Compound	Symmetry	System	Method	Result
Nb2CuCS2	P3m1, #156	under an applied pressure of 2.5 GPa	PBEsol+DMFT	largest lasting moment of a d shell in the paramagnet 0.054 μB; largest instantaneous moment of a d shell 1.673 μB; mass enhancement of the quasiparticles 1.064
Mg-Mn-Ru-Al compound Mg4MnRu3Al4	Immm, #71	-	PBEsol+DMFT	largest lasting moment of a d shell in the paramagnet 2.906 μB; largest instantaneous moment of a d shell 3.138 μB